Calculated properties

With HSE, we obtain for a Nb-for-Si substitution in low quartz (SiO$_2$) (1 in every 9 substituted) (remark: doubtful: differences from other cells or methods may come from unequal k-meshes, smearings or other settings) a maximum local spin moment of 0.473 Bohr magnetons.
With PET-OMat-S (machine-learned potential), we obtain for CdHgZnSe$_3$(010) (Cm, no. 8) (film 10.5 angstroms in thickness) a surface formation energy of 0.21 J m⁻².
With PBEsol+DMFT, we obtain for a nanosheet of MoTlOCl$_4$ a long-time d-shell moment in the paramagnet (maximum over sites) of 0.907 Bohr magnetons and a highest instantaneous on-site magnetic moment of the d electrons of 1.720 Bohr magnetons.
With PET-OMat-S (machine-learned potential), we obtain for a neutral Al antisite on the Sn site (site 3 of 3) in Sr$_2$Ag$_3$AlSn$_4$ (P-4m2, no. 115) (30-atom supercell, referenced to the pure elements) a defect formation enthalpy ΔH$_f$ of 0.27 eV.
Calculations on a neutral Ta vacancy defect (next to 6 Mo and 8 Ta) in Ta$_3$Mo$_2$ (R-3m, no. 166) (periodic cell with 35 atoms) with GGA-PBEsol yield a density of states within about 0.4 eV of the Fermi energy of 0.844 states/eV per atom.
With HSE12s, we obtain for a neutral Sc antisite on the Pt site in Sc$_5$PtPd$_2$ (Fmmm, no. 69) (periodic cell with 32 atoms) a density of states within about 0.4 eV of the Fermi energy of 0.817 states/eV per atom.
With EAM (force field), we obtain for AgCu$_9$ (Cmmm, no. 65) a B$_0$ of 142 GPa.
Calculations on a (100) slab of Y$_5$P$_4$S (~9 Å thick ({310} of the parent cubic lattice), outermost Y replaced by In) with HSE03 yield a density of states within about 0.2 eV of the Fermi energy of 0.205 states/eV per atom.